r2SCAN meta-GGA gives Hf6C5O in C2/m a formation energy of -1.4 eV per atom.
r²SCANh gives ordered Y2TiSn0.75Ge0.25O7 in P2/m a formation energy of -3.3 eV per atom.
DFT (PBEsol) gives Hf5MoN6 in C2/m a formation energy of -1.6 eV per atom.
r²SCAN+rVV10 gives VMo7S16 in P-6m2 a formation energy of -1.0 eV per atom.
r2SCAN meta-GGA gives ErIr3B2 in P6/mmm a formation energy of -0.8 eV per atom.
r2SCAN meta-GGA gives La4Pt3Te in P63/mmc a formation energy of -1.4 eV per atom.
r2SCAN meta-GGA gives CaHfIr2 in Fm-3m a formation energy of -0.7 eV per atom.
r2SCAN meta-GGA predicts that Y3BiO7 in Cmcm has a formation energy of -3.0 eV per atom.
r²SCAN+rVV10 gives Gd3InN in Pm-3m a formation energy of -1.1 eV per atom.
r2SCAN meta-GGA predicts that BaMn2As2 in I4/mmm has a formation energy of -1.0 eV per atom.
r²SCAN+rVV10 predicts that zirconium monoboride in R-3m has a formation energy of -0.8 eV per atom.
r²SCANh predicts that Y2TiSnO7 in Imma has a formation energy of -3.3 eV per atom.
HSE06 hybrid DFT gives ordered In0.5GaAl0.5O3 in C2/c a formation energy of -2.1 eV per atom.
r²SCAN+rVV10 gives lutetium orthoaluminate perovskite a formation energy of -3.7 eV per atom.
r²SCAN+rVV10 gives rubidium bisulfide in P21/m a formation energy of -0.9 eV per atom. Measurements on RbSH (R-3m) find a formation enthalpy of -62.4 kcal/mol (298 K).
r2SCAN meta-GGA predicts that Dy2CuAl3 in R-3m has a formation energy of -0.5 eV per atom.
r²SCAN+rVV10 predicts that Sc3AsTe2 in C2/m has a formation energy of -1.5 eV per atom.
r²SCAN+rVV10 gives K2WSe4 in Pnma a formation energy of -0.9 eV per atom.
r2SCAN meta-GGA gives calcium silicofluoride in Fm-3m a formation energy of -3.8 eV per atom. Measurements on CaSiF6 (tetragonal) find a formation enthalpy of -2824 kJ/mol (298.15 K).
r²SCAN+U+rVV10 predicts that Cu8V7WO32 in P1 has a formation energy of -1.5 eV per atom.
r²SCAN+rVV10 predicts that Ag3AsSe4 in P21 (without spin polarization) has a formation energy of -0.1 eV per atom.
HSEsol predicts that BaZn2O3 in Cmc21 has a formation energy of -2.0 eV per atom.
r2SCAN meta-GGA gives Ti5N4 in P-3m1 a formation energy of -1.8 eV per atom.
r²SCAN+rVV10 gives chromium monoarsenide in P63/mmc a formation energy of -0.4 eV per atom.